DFT results

| Compound | Space group | Theory | Shear modulus G [GPa] | Young modulus [GPa] | Poisson's ratio | Density [g/cm^3] | Incompressibility K [GPa] | Universal elastic anisotropy (A_U) |
|---|---|---|---|---|---|---|---|---|
| Ni5SiAs | P4/mmm | r²SCAN | 73.0 | 195 | 0.34 | 8.13 | 201 | 1.1 |
| MnNi5Zn2 | I4/mmm | r²SCAN | 76.9 | 201 | 0.31 | 8.72 | 174 | 2.0 |